When Si(Ga)-N(P) in gallium phosphide GaP (charge 0, C3v symmetry) is calculated with HSE06 at r2SCAN's lattice, the N-Si bond distance at the defect in the 64-site cell with one k-point is 1.834 Å.